Relaxed structures from a DFT study of Mn substituting for Mo at the coincidence interface of tetragonal MoSi2(110) with Ta-terminated WC-type TaN(0001)

They can include metastable forms and reference structures, such as a clean host or a free molecule. Learned potentials proposed many of the starting structures, and made any amorphous part.

A periodic cell (MnMo23N27Si48Ta36, net moment 1.7 μB), relaxed in r2SCAN with the first 30 atoms held:
135
Lattice="9.0347 0 0 4.4959 7.8367 0 -0.1181 0.2051 24.6637" pbc="T T T"
Si 6.396 1.415 0.064
Si 6.456 6.654 0.063
N 3.025 5.264 20.648
N 9.002 5.301 20.585
N 1.533 2.676 20.651
N 4.552 2.669 20.668
N 7.564 2.652 20.658
N 6.036 5.262 20.691
N 4.522 7.891 20.704
N 7.547 7.896 20.689
N 10.575 7.888 20.663
Ta 10.449 4.485 22.004
Ta 9.118 1.787 22.111
Ta 3.07 1.867 22.112
Ta 4.491 4.326 22.139
Ta 7.537 4.374 22.051
Ta 9.072 7.039 22.062
Ta 12.073 6.965 22.113
Ta 6.097 1.79 22.206
Ta 6.049 6.993 22.217
Si 8.618 5.545 24.273
Si 1.763 1.58 24.407
Si 4.114 2.877 24.397
Si 8.509 3.006 24.384
Si 4.082 5.661 24.409
Si 10.723 6.897 24.375
Mo 4.014 0.326 24.519
Mo 8.524 0.362 24.508
Mo 10.94 4.186 24.495
Mo 6.291 4.3 24.497
Si 9.836 3.382 2.031
Si 5.272 0.748 2.143
Si 0.773 0.769 2.077
Mo 3.044 2.063 2.088
Mo 7.568 2.09 2.093
Si 5.298 3.39 2.076
Si 3.035 4.676 2.056
Si 7.555 4.686 2.068
Mo 5.277 5.992 2.105
Mo 9.814 5.982 2.062
Si 7.568 7.307 2.147
Si 12.058 7.299 2.079
Si 1.929 1.415 4.345
Si 4.154 2.702 4.345
Mo 10.944 4.016 4.346
Si 8.699 5.32 4.341
Si 10.925 6.611 4.338
Mo 4.181 0.089 4.366
Mo 8.693 0.097 4.352
Si 6.453 1.413 4.366
Si 8.686 2.705 4.363
Mo 6.428 4.014 4.35
Si 4.17 5.323 4.368
Si 6.401 6.616 4.369
Si 0.789 0.727 6.612
Si 5.295 0.724 6.636
Mo 3.047 2.035 6.619
Mo 7.567 2.034 6.622
Si 5.308 3.345 6.608
Si 9.837 3.345 6.625
Si 3.026 4.633 6.628
Si 7.539 4.636 6.616
Mo 5.295 5.953 6.624
Mo 9.811 5.953 6.607
Si 7.559 7.27 6.634
Si 12.087 7.27 6.616
Si 8.712 5.295 8.838
Si 10.916 6.572 8.834
Si 1.942 1.374 8.917
Si 6.444 1.362 8.9
Si 4.167 2.662 8.916
Si 8.694 2.662 8.908
Mo 6.419 3.962 8.877
Mo 10.947 3.98 8.892
Si 4.178 5.281 8.901
Si 6.427 6.588 8.913
Mo 8.686 7.889 8.89
Mo 13.217 7.9 8.883
Mn 3.062 2.056 10.923
Si 7.583 4.63 10.915
Si 12.045 7.203 10.912
Mo 7.567 1.982 11.147
Mo 5.317 5.898 11.15
Mo 9.8 5.898 11.127
Si 5.298 3.258 11.238
Si 3.014 4.602 11.236
Si 0.861 0.692 11.269
Si 5.25 0.668 11.263
Si 9.861 3.27 11.266
Si 7.565 7.321 11.322
Ta 7.533 4.463 13.428
Ta 12.078 7.095 13.43
Ta 3.037 1.79 13.475
Ta 6.033 1.858 13.531
Ta 9.054 1.866 13.541
Ta 4.487 4.444 13.514
Ta 10.595 4.451 13.542
Ta 6.01 7.07 13.557
Ta 9.062 7.081 13.553
N 7.549 2.698 14.946
N 6.024 5.322 14.944
N 9.059 5.324 14.948
N 1.526 2.703 14.967
N 4.536 2.705 14.971
N 3.036 5.314 14.964
N 4.525 7.937 14.969
N 7.534 7.912 14.987
N 10.552 7.944 14.963
Ta 3.036 1.822 16.373
Ta 6.046 1.827 16.386
Ta 9.059 1.828 16.385
Ta 4.535 4.435 16.38
Ta 7.544 4.439 16.355
Ta 10.556 4.436 16.372
Ta 6.034 7.047 16.396
Ta 9.043 7.049 16.383
Ta 12.058 7.053 16.366
N 1.532 2.68 17.808
N 4.541 2.682 17.821
N 7.548 2.684 17.809
N 3.03 5.305 17.804
N 6.037 5.301 17.814
N 9.042 5.298 17.792
N 4.524 7.905 17.82
N 7.53 7.914 17.821
N 10.557 7.914 17.813
Ta 9.065 1.803 19.247
Ta 7.538 4.42 19.22
Ta 10.551 4.42 19.215
Ta 9.04 7.036 19.229
Ta 12.061 7.026 19.245
Ta 3.037 1.804 19.253
Ta 6.056 1.802 19.262
Ta 4.535 4.418 19.254
Ta 6.033 7.03 19.275

A periodic cell (MnMo23N27Si48Ta36, net moment 1.4 μB), relaxed in r2SCAN with the first 30 atoms held:
135
Lattice="9.0347 0 0 4.4959 7.8367 0 -0.1181 0.2051 24.6637" pbc="T T T"
Si 6.396 1.415 0.064
Si 6.456 6.654 0.063
N 3.025 5.264 20.648
N 9.002 5.301 20.585
N 1.533 2.676 20.651
N 4.552 2.669 20.668
N 7.564 2.652 20.658
N 6.036 5.262 20.691
N 4.522 7.891 20.704
N 7.547 7.896 20.689
N 10.575 7.888 20.663
Ta 10.449 4.485 22.004
Ta 9.118 1.787 22.111
Ta 3.07 1.867 22.112
Ta 4.491 4.326 22.139
Ta 7.537 4.374 22.051
Ta 9.072 7.039 22.062
Ta 12.073 6.965 22.113
Ta 6.097 1.79 22.206
Ta 6.049 6.993 22.217
Si 8.618 5.545 24.273
Si 1.763 1.58 24.407
Si 4.114 2.877 24.397
Si 8.509 3.006 24.384
Si 4.082 5.661 24.409
Si 10.723 6.897 24.375
Mo 4.014 0.326 24.519
Mo 8.524 0.362 24.508
Mo 10.94 4.186 24.495
Mo 6.291 4.3 24.497
Si 9.831 3.413 2.034
Si 0.769 0.8 2.077
Si 5.266 0.78 2.145
Mo 3.039 2.094 2.091
Mo 7.562 2.12 2.092
Si 5.293 3.42 2.078
Si 3.029 4.707 2.057
Si 7.551 4.716 2.069
Mo 5.271 6.022 2.107
Mo 9.81 6.012 2.065
Si 7.562 7.339 2.147
Si 12.054 7.33 2.083
Si 4.142 2.759 4.349
Si 8.69 5.38 4.344
Si 10.915 6.67 4.34
Mo 4.171 0.149 4.37
Mo 8.683 0.157 4.355
Si 1.919 1.474 4.35
Si 6.442 1.472 4.37
Si 8.676 2.763 4.365
Mo 6.418 4.073 4.351
Mo 10.933 4.074 4.352
Si 4.159 5.382 4.372
Si 6.391 6.675 4.371
Si 0.773 0.813 6.618
Si 5.281 0.813 6.65
Mo 3.033 2.119 6.628
Mo 7.552 2.117 6.629
Si 5.292 3.43 6.607
Si 9.821 3.43 6.639
Si 3.008 4.718 6.635
Si 7.527 4.723 6.605
Mo 5.281 6.042 6.628
Mo 9.797 6.045 6.612
Si 7.548 7.362 6.636
Si 12.07 7.355 6.614
Si 8.691 5.413 8.823
Mo 4.173 0.191 8.918
Mo 8.703 0.164 8.887
Si 1.913 1.492 8.941
Si 6.442 1.487 8.923
Si 4.155 2.793 8.919
Si 8.651 2.768 8.929
Mo 6.399 4.089 8.852
Mo 10.912 4.088 8.899
Si 4.154 5.392 8.905
Si 6.412 6.705 8.905
Si 10.907 6.682 8.854
Si 7.547 4.802 10.888
Si 12.004 7.446 10.959
Mn 7.547 2.112 11.062
Mo 3.027 2.274 11.141
Mo 5.314 6.012 11.132
Mo 9.765 6.024 11.114
Si 5.262 0.745 11.24
Si 0.789 0.754 11.228
Si 5.466 3.395 11.229
Si 9.667 3.425 11.243
Si 2.993 4.849 11.233
Si 7.544 7.422 11.368
Ta 7.538 4.419 13.395
Ta 6.037 1.818 13.479
Ta 9.068 1.832 13.476
Ta 4.453 4.391 13.475
Ta 10.631 4.387 13.511
Ta 12.073 6.987 13.458
Ta 3.052 1.652 13.618
Ta 5.999 7.02 13.575
Ta 9.077 7.029 13.565
N 7.551 2.649 14.912
N 6.031 5.269 14.928
N 9.057 5.269 14.931
N 1.534 2.645 14.96
N 4.536 2.652 14.965
N 3.038 5.26 14.958
N 7.534 7.826 15.039
N 4.519 7.886 14.964
N 10.561 7.892 14.962
Ta 7.546 4.392 16.339
Ta 3.037 1.775 16.407
Ta 6.049 1.784 16.371
Ta 9.06 1.784 16.367
Ta 4.539 4.39 16.367
Ta 10.556 4.392 16.36
Ta 6.031 7 16.406
Ta 9.049 7.001 16.392
Ta 12.059 7.013 16.368
N 1.525 2.654 17.808
N 4.55 2.655 17.822
N 7.549 2.654 17.799
N 3.032 5.273 17.798
N 6.037 5.266 17.809
N 9.043 5.263 17.787
N 4.524 7.881 17.819
N 7.53 7.878 17.834
N 10.559 7.889 17.812
Ta 9.064 1.788 19.243
Ta 7.539 4.403 19.215
Ta 10.552 4.404 19.212
Ta 9.041 7.02 19.231
Ta 12.061 7.011 19.244
Ta 3.037 1.789 19.259
Ta 6.057 1.788 19.259
Ta 4.536 4.403 19.251
Ta 6.033 7.014 19.278

A periodic cell (MnMo23N27Si48Ta36, net moment 1.6 μB), relaxed in r2SCAN with the first 30 atoms held:
135
Lattice="9.0347 0 0 4.4959 7.8367 0 -0.1181 0.2051 24.6637" pbc="T T T"
Si 6.396 1.415 0.064
Si 6.456 6.654 0.063
N 3.025 5.264 20.648
N 9.002 5.301 20.585
N 1.533 2.676 20.651
N 4.552 2.669 20.668
N 7.564 2.652 20.658
N 6.036 5.262 20.691
N 4.522 7.891 20.704
N 7.547 7.896 20.689
N 10.575 7.888 20.663
Ta 10.449 4.485 22.004
Ta 9.118 1.787 22.111
Ta 3.07 1.867 22.112
Ta 4.491 4.326 22.139
Ta 7.537 4.374 22.051
Ta 9.072 7.039 22.062
Ta 12.073 6.965 22.113
Ta 6.097 1.79 22.206
Ta 6.049 6.993 22.217
Si 8.618 5.545 24.273
Si 1.763 1.58 24.407
Si 4.114 2.877 24.397
Si 8.509 3.006 24.384
Si 4.082 5.661 24.409
Si 10.723 6.897 24.375
Mo 4.014 0.326 24.519
Mo 8.524 0.362 24.508
Mo 10.94 4.186 24.495
Mo 6.291 4.3 24.497
Si 9.827 3.41 2.034
Si 0.766 0.797 2.077
Si 5.262 0.777 2.146
Mo 3.035 2.091 2.091
Mo 7.559 2.116 2.093
Si 5.289 3.417 2.078
Si 3.026 4.704 2.057
Si 7.546 4.712 2.07
Mo 5.267 6.019 2.106
Mo 9.806 6.008 2.064
Si 7.558 7.336 2.147
Si 12.05 7.326 2.082
Si 1.913 1.469 4.349
Si 8.682 5.373 4.343
Si 10.907 6.664 4.34
Mo 4.163 0.142 4.37
Mo 8.677 0.151 4.354
Si 6.435 1.466 4.369
Si 4.137 2.754 4.352
Si 8.67 2.759 4.366
Mo 6.412 4.067 4.351
Mo 10.928 4.069 4.352
Si 4.154 5.376 4.372
Si 6.385 6.669 4.373
Si 0.767 0.807 6.614
Si 5.263 0.802 6.641
Mo 3.026 2.112 6.628
Mo 7.54 2.112 6.624
Si 5.284 3.423 6.613
Si 9.816 3.424 6.636
Si 3.004 4.713 6.638
Si 7.518 4.715 6.61
Mo 5.273 6.031 6.63
Mo 9.782 6.035 6.611
Si 7.532 7.35 6.647
Si 12.06 7.347 6.607
Si 8.673 5.387 8.846
Si 10.878 6.672 8.827
Mo 4.136 0.166 8.925
Mo 8.683 0.172 8.861
Si 1.895 1.485 8.946
Si 6.404 1.46 8.895
Si 4.143 2.779 8.92
Si 8.66 2.766 8.91
Mo 6.401 4.062 8.872
Mo 10.921 4.091 8.894
Si 4.163 5.396 8.928
Si 6.376 6.683 8.933
Si 7.468 4.852 10.945
Si 12.006 7.327 10.888
Mo 7.53 2.052 11.123
Mo 3.01 2.274 11.139
Mn 5.277 6.009 11.067
Mo 9.753 6.009 11.114
Si 0.759 0.657 11.236
Si 5.383 3.441 11.212
Si 9.704 3.434 11.229
Si 3.021 4.852 11.246
Si 5.258 0.725 11.273
Si 7.537 7.418 11.356
Ta 7.596 4.4 13.431
Ta 12.069 7.052 13.417
Ta 6.025 1.85 13.516
Ta 9.114 1.819 13.499
Ta 4.473 4.422 13.475
Ta 10.658 4.394 13.514
Ta 5.999 6.991 13.524
Ta 3.065 1.649 13.614
Ta 9.078 7.026 13.563
N 7.563 2.647 14.924
N 6.044 5.267 14.929
N 9.075 5.272 14.941
N 1.554 2.654 14.968
N 4.533 2.667 14.979
N 3.04 5.283 14.955
N 7.535 7.82 15.026
N 4.532 7.896 14.953
N 10.57 7.904 14.955
Ta 7.553 4.397 16.348
Ta 3.043 1.78 16.406
Ta 6.053 1.792 16.38
Ta 9.069 1.791 16.373
Ta 4.544 4.402 16.367
Ta 10.565 4.4 16.363
Ta 6.036 7.002 16.392
Ta 9.054 7.006 16.389
Ta 12.067 7.021 16.36
N 1.532 2.658 17.81
N 4.552 2.661 17.824
N 7.555 2.658 17.803
N 3.037 5.279 17.798
N 6.041 5.273 17.809
N 9.049 5.269 17.79
N 4.53 7.882 17.816
N 7.533 7.88 17.83
N 10.563 7.89 17.811
Ta 9.068 1.79 19.244
Ta 7.542 4.405 19.217
Ta 10.555 4.407 19.213
Ta 9.043 7.022 19.23
Ta 12.064 7.013 19.242
Ta 3.039 1.79 19.259
Ta 6.059 1.789 19.261
Ta 4.538 4.405 19.251
Ta 6.035 7.016 19.275

A periodic cell (MnMo23N27Si48Ta36, net moment 1 μB), relaxed in r2SCAN with the first 30 atoms held:
135
Lattice="9.0347 0 0 4.4959 7.8367 0 -0.1181 0.2051 24.6637" pbc="T T T"
Si 6.396 1.415 0.064
Si 6.456 6.654 0.063
N 3.025 5.264 20.648
N 9.002 5.301 20.585
N 1.533 2.676 20.651
N 4.552 2.669 20.668
N 7.564 2.652 20.658
N 6.036 5.262 20.691
N 4.522 7.891 20.704
N 7.547 7.896 20.689
N 10.575 7.888 20.663
Ta 10.449 4.485 22.004
Ta 9.118 1.787 22.111
Ta 3.07 1.867 22.112
Ta 4.491 4.326 22.139
Ta 7.537 4.374 22.051
Ta 9.072 7.039 22.062
Ta 12.073 6.965 22.113
Ta 6.097 1.79 22.206
Ta 6.049 6.993 22.217
Si 8.618 5.545 24.273
Si 1.763 1.58 24.407
Si 4.114 2.877 24.397
Si 8.509 3.006 24.384
Si 4.082 5.661 24.409
Si 10.723 6.897 24.375
Mo 4.014 0.326 24.519
Mo 8.524 0.362 24.508
Mo 10.94 4.186 24.495
Mo 6.291 4.3 24.497
Si 9.839 3.412 2.034
Si 0.777 0.798 2.076
Si 5.274 0.779 2.146
Mo 3.048 2.093 2.091
Mo 7.57 2.118 2.092
Si 5.302 3.419 2.079
Si 3.038 4.706 2.055
Si 7.559 4.715 2.069
Mo 5.279 6.021 2.108
Mo 9.818 6.01 2.065
Si 7.571 7.338 2.146
Si 12.063 7.328 2.082
Si 1.936 1.472 4.349
Mo 10.951 4.071 4.35
Si 8.705 5.377 4.344
Si 10.93 6.668 4.34
Mo 4.186 0.147 4.368
Mo 8.7 0.154 4.355
Si 6.458 1.47 4.368
Si 4.16 2.758 4.352
Si 8.692 2.762 4.362
Mo 6.436 4.071 4.353
Si 4.177 5.38 4.371
Si 6.408 6.673 4.37
Si 0.798 0.81 6.614
Si 5.301 0.808 6.638
Mo 3.06 2.117 6.629
Mo 7.575 2.116 6.623
Si 5.322 3.43 6.623
Si 9.846 3.429 6.63
Si 3.035 4.718 6.627
Si 7.552 4.72 6.617
Mo 5.307 6.037 6.628
Mo 9.817 6.041 6.611
Si 7.569 7.356 6.639
Si 12.094 7.352 6.616
Si 10.911 6.672 8.841
Mo 4.194 0.175 8.912
Mo 8.728 0.162 8.88
Si 1.946 1.493 8.947
Si 6.45 1.472 8.895
Si 4.187 2.783 8.924
Si 8.7 2.768 8.901
Mo 6.451 4.081 8.893
Mo 10.951 4.099 8.882
Si 4.192 5.383 8.9
Si 8.73 5.41 8.862
Si 6.441 6.698 8.908
Si 12.039 7.332 10.897
Si 7.638 4.845 10.973
Mn 9.826 6.037 10.999
Mo 7.576 2.068 11.118
Mo 3.054 2.287 11.135
Mo 5.333 6.013 11.13
Si 5.433 3.419 11.231
Si 9.754 3.49 11.199
Si 2.948 4.87 11.234
Si 5.324 0.637 11.253
Si 0.839 0.754 11.264
Si 7.582 7.42 11.34
Ta 12.06 7.039 13.415
Ta 5.973 1.807 13.498
Ta 9.06 1.857 13.517
Ta 4.41 4.402 13.477
Ta 7.457 4.389 13.454
Ta 10.599 4.406 13.5
Ta 9.072 6.974 13.517
Ta 3.031 1.632 13.607
Ta 5.99 7.014 13.574
N 7.531 2.636 14.932
N 5.999 5.267 14.945
N 9.028 5.257 14.939
N 10.538 7.895 14.948
N 1.528 2.651 14.97
N 4.503 2.654 14.967
N 3.023 5.277 14.954
N 7.528 7.811 15.024
N 4.504 7.891 14.96
Ta 3.023 1.775 16.404
Ta 6.032 1.785 16.375
Ta 9.049 1.785 16.377
Ta 4.521 4.393 16.37
Ta 7.531 4.39 16.354
Ta 10.543 4.397 16.359
Ta 6.018 7 16.403
Ta 9.037 6.997 16.379
Ta 12.043 7.015 16.359
N 1.518 2.656 17.81
N 4.538 2.656 17.823
N 7.539 2.653 17.806
N 3.02 5.275 17.797
N 6.026 5.268 17.814
N 9.036 5.265 17.789
N 4.515 7.879 17.819
N 7.523 7.876 17.829
N 10.548 7.886 17.808
Ta 9.06 1.788 19.245
Ta 7.534 4.403 19.219
Ta 10.547 4.405 19.212
Ta 9.036 7.02 19.228
Ta 12.056 7.011 19.242
Ta 3.032 1.788 19.258
Ta 6.051 1.787 19.26
Ta 4.53 4.403 19.252
Ta 6.028 7.014 19.278

A periodic cell (MnMo23N27Si48Ta36, net moment 1.2 μB), relaxed in r2SCAN with the first 30 atoms held:
135
Lattice="9.0347 0 0 4.4959 7.8367 0 -0.1181 0.2051 24.6637" pbc="T T T"
Si 6.396 1.415 0.064
Si 6.456 6.654 0.063
N 3.025 5.264 20.648
N 9.002 5.301 20.585
N 1.533 2.676 20.651
N 4.552 2.669 20.668
N 7.564 2.652 20.658
N 6.036 5.262 20.691
N 4.522 7.891 20.704
N 7.547 7.896 20.689
N 10.575 7.888 20.663
Ta 10.449 4.485 22.004
Ta 9.118 1.787 22.111
Ta 3.07 1.867 22.112
Ta 4.491 4.326 22.139
Ta 7.537 4.374 22.051
Ta 9.072 7.039 22.062
Ta 12.073 6.965 22.113
Ta 6.097 1.79 22.206
Ta 6.049 6.993 22.217
Si 8.618 5.545 24.273
Si 1.763 1.58 24.407
Si 4.114 2.877 24.397
Si 8.509 3.006 24.384
Si 4.082 5.661 24.409
Si 10.723 6.897 24.375
Mo 4.014 0.326 24.519
Mo 8.524 0.362 24.508
Mo 10.94 4.186 24.495
Mo 6.291 4.3 24.497
Si 9.835 3.404 2.033
Si 0.774 0.791 2.077
Si 5.27 0.771 2.144
Mo 3.044 2.086 2.092
Mo 7.567 2.11 2.091
Si 5.298 3.411 2.08
Si 3.034 4.698 2.055
Si 7.553 4.706 2.071
Mo 5.275 6.014 2.106
Mo 9.813 6.002 2.065
Si 7.567 7.33 2.146
Si 12.058 7.321 2.082
Si 1.931 1.458 4.348
Mo 10.942 4.056 4.348
Si 8.694 5.359 4.346
Si 10.921 6.651 4.336
Mo 4.179 0.131 4.366
Mo 8.692 0.139 4.355
Si 6.449 1.454 4.364
Si 4.155 2.744 4.357
Si 8.686 2.747 4.36
Mo 6.427 4.055 4.355
Si 4.167 5.363 4.367
Si 6.401 6.658 4.365
Si 0.791 0.79 6.614
Si 5.294 0.788 6.636
Mo 3.058 2.099 6.632
Mo 7.566 2.087 6.616
Si 9.833 3.402 6.624
Si 3.029 4.695 6.624
Si 7.517 4.686 6.639
Mo 5.29 6.022 6.614
Mo 9.797 6.011 6.609
Si 7.552 7.332 6.63
Si 12.08 7.328 6.608
Si 5.325 3.416 6.65
Mn 6.426 4.044 8.835
Si 8.694 5.368 8.811
Si 10.909 6.645 8.822
Mo 4.177 0.146 8.903
Mo 8.718 0.132 8.878
Si 1.932 1.455 8.937
Si 6.436 1.482 8.888
Si 4.197 2.766 8.914
Si 8.652 2.75 8.888
Mo 10.94 4.056 8.878
Si 4.215 5.335 8.885
Si 6.422 6.63 8.896
Si 7.523 4.698 10.819
Si 12.021 7.291 10.894
Mo 7.555 2.024 11.126
Mo 3.067 2.238 11.122
Mo 5.318 5.973 11.131
Mo 9.755 5.964 11.097
Si 0.819 0.713 11.244
Si 5.42 3.391 11.2
Si 9.736 3.397 11.221
Si 3.002 4.803 11.228
Si 5.295 0.683 11.252
Si 7.557 7.367 11.358
Ta 7.524 4.434 13.377
Ta 12.071 7.061 13.416
Ta 5.992 1.828 13.51
Ta 9.073 1.851 13.512
Ta 4.436 4.405 13.483
Ta 10.627 4.4 13.509
Ta 3.035 1.658 13.617
Ta 5.996 7.021 13.571
Ta 9.068 7.029 13.56
N 7.543 2.663 14.914
N 6.021 5.279 14.929
N 9.054 5.282 14.93
N 1.534 2.663 14.974
N 4.519 2.668 14.975
N 3.031 5.284 14.954
N 7.528 7.836 15.038
N 4.513 7.904 14.965
N 10.554 7.912 14.958
Ta 7.541 4.404 16.337
Ta 3.031 1.786 16.409
Ta 6.043 1.799 16.378
Ta 9.056 1.799 16.376
Ta 4.532 4.405 16.369
Ta 10.553 4.407 16.361
Ta 6.026 7.01 16.405
Ta 9.044 7.011 16.39
Ta 12.055 7.026 16.361
N 1.523 2.663 17.811
N 4.545 2.665 17.824
N 7.546 2.664 17.802
N 3.028 5.283 17.797
N 6.035 5.275 17.809
N 9.04 5.272 17.787
N 4.521 7.887 17.819
N 7.527 7.885 17.834
N 10.556 7.895 17.811
Ta 9.063 1.792 19.245
Ta 7.537 4.407 19.215
Ta 10.55 4.409 19.212
Ta 9.039 7.024 19.231
Ta 12.059 7.015 19.243
Ta 3.035 1.793 19.261
Ta 6.055 1.792 19.26
Ta 4.534 4.407 19.251
Ta 6.031 7.018 19.278

A periodic cell (MnMo23N27Si48Ta36, net moment 0.5 μB), relaxed in r2SCAN with the first 30 atoms held:
135
Lattice="9.0347 0 0 4.4959 7.8367 0 -0.1181 0.2051 24.6637" pbc="T T T"
Si 6.396 1.415 0.064
Si 6.456 6.654 0.063
N 3.025 5.264 20.648
N 9.002 5.301 20.585
N 1.533 2.676 20.651
N 4.552 2.669 20.668
N 7.564 2.652 20.658
N 6.036 5.262 20.691
N 4.522 7.891 20.704
N 7.547 7.896 20.689
N 10.575 7.888 20.663
Ta 10.449 4.485 22.004
Ta 9.118 1.787 22.111
Ta 3.07 1.867 22.112
Ta 4.491 4.326 22.139
Ta 7.537 4.374 22.051
Ta 9.072 7.039 22.062
Ta 12.073 6.965 22.113
Ta 6.097 1.79 22.206
Ta 6.049 6.993 22.217
Si 8.618 5.545 24.273
Si 1.763 1.58 24.407
Si 4.114 2.877 24.397
Si 8.509 3.006 24.384
Si 4.082 5.661 24.409
Si 10.723 6.897 24.375
Mo 4.014 0.326 24.519
Mo 8.524 0.362 24.508
Mo 10.94 4.186 24.495
Mo 6.291 4.3 24.497
Si 9.833 3.406 2.033
Si 0.77 0.793 2.074
Si 5.268 0.773 2.143
Mo 3.041 2.086 2.091
Mo 7.565 2.113 2.094
Si 5.294 3.413 2.075
Si 3.03 4.7 2.056
Si 7.552 4.708 2.066
Mo 5.272 6.015 2.108
Mo 9.811 6.005 2.065
Si 7.564 7.332 2.146
Si 12.056 7.322 2.079
Si 1.921 1.461 4.342
Si 4.146 2.747 4.344
Mo 6.422 4.059 4.349
Si 8.692 5.365 4.336
Si 10.919 6.656 4.333
Mo 4.174 0.135 4.372
Mo 8.687 0.143 4.353
Si 6.447 1.459 4.365
Si 8.682 2.752 4.366
Mo 10.937 4.061 4.353
Si 4.161 5.367 4.372
Si 6.393 6.66 4.368
Si 0.782 0.794 6.605
Si 5.283 0.791 6.639
Mo 3.037 2.106 6.626
Mo 7.564 2.102 6.624
Si 5.298 3.41 6.6
Si 7.533 4.704 6.603
Mo 5.28 6.015 6.628
Mo 9.802 6.019 6.607
Si 7.55 7.339 6.637
Si 12.075 7.335 6.606
Si 9.842 3.421 6.652
Si 3.002 4.694 6.652
Mn 10.928 4.076 8.805
Si 8.733 5.356 8.822
Si 10.904 6.608 8.823
Mo 8.712 0.145 8.872
Mo 4.166 0.159 8.903
Si 6.424 1.445 8.885
Si 1.919 1.515 8.928
Si 4.127 2.782 8.902
Si 8.704 2.756 8.887
Mo 6.412 4.05 8.861
Si 4.144 5.349 8.89
Si 6.419 6.681 8.899
Si 7.562 4.767 10.9
Si 12.015 7.315 10.892
Mo 7.557 2.06 11.101
Mo 3.012 2.28 11.108
Mo 5.306 5.992 11.113
Mo 9.78 5.986 11.089
Si 0.804 0.727 11.246
Si 5.396 3.398 11.217
Si 9.736 3.418 11.22
Si 2.997 4.819 11.232
Si 5.27 0.707 11.251
Si 7.551 7.401 11.353
Ta 7.533 4.429 13.409
Ta 12.079 7.051 13.417
Ta 6.019 1.838 13.509
Ta 9.078 1.842 13.519
Ta 4.444 4.405 13.487
Ta 10.643 4.394 13.509
Ta 3.047 1.651 13.601
Ta 5.997 7.02 13.571
Ta 9.078 7.028 13.557
N 7.551 2.657 14.923
N 6.025 5.279 14.935
N 9.058 5.277 14.934
N 1.542 2.657 14.972
N 4.524 2.663 14.971
N 3.034 5.285 14.956
N 7.536 7.836 15.031
N 4.519 7.902 14.966
N 10.558 7.908 14.957
Ta 7.546 4.403 16.345
Ta 3.037 1.785 16.406
Ta 6.047 1.796 16.378
Ta 9.061 1.795 16.378
Ta 4.536 4.402 16.37
Ta 10.557 4.404 16.361
Ta 6.031 7.009 16.405
Ta 9.049 7.01 16.389
Ta 12.058 7.024 16.362
N 1.527 2.661 17.811
N 4.548 2.663 17.824
N 7.549 2.662 17.804
N 3.031 5.282 17.798
N 6.037 5.274 17.811
N 9.044 5.271 17.788
N 4.524 7.885 17.82
N 7.531 7.884 17.832
N 10.558 7.893 17.811
Ta 9.065 1.792 19.246
Ta 7.539 4.406 19.217
Ta 10.552 4.408 19.213
Ta 9.041 7.024 19.231
Ta 12.061 7.015 19.243
Ta 3.037 1.792 19.26
Ta 6.056 1.791 19.261
Ta 4.535 4.407 19.252
Ta 6.032 7.017 19.278
